Tb2GaAlO6 in P21/c, (010) surface, against: SiC | band alignment (HSE06, as a correction to r2SCAN) (remark: about 0.5 eV more on a face of like energy; 4f levels left out) | conduction-band discontinuity ΔE_C relative to cubic SiC at the HSE06 level 3.45 eV
(010) ZnHfTa₂O₈ surface in C2/c, against: SiC | band alignment (HSE06, as a correction to r2SCAN) | conduction-band discontinuity ΔE_C relative to cubic SiC at the HSE06 level 1.63 eV | HSE06 valence band offset (hole barrier) from cubic SiC 1.84 eV | HSE06 limiting barrier height for carriers from cubic SiC at the most stable facet 1.63 eV
Hf2B2O7 in Pnma, (100) surface, against: SiC | band alignment (HSE06, as a correction to r2SCAN) | conduction-band discontinuity ΔE_C relative to cubic SiC at the HSE06 level 2.77 eV | HSE06 valence band offset (hole barrier) from cubic SiC 1.57 eV | HSE06 limiting barrier height for carriers from cubic SiC at the most stable facet 1.57 eV
(001) H-type La₂Si₂O₇ surface in P1̄, against: SiC | band alignment (HSE06, as a correction to r2SCAN) (remark: from the mean of two faces 0.5 eV apart; about 0.9 eV less on a face of like energy) | conduction-band discontinuity ΔE_C relative to cubic SiC at the HSE06 level 3.93 eV